First-principles data

When Sn4AgAs3 [P-43m, cubic] is calculated with r²SCAN+rVV10, the bulk modulus is 50 GPa.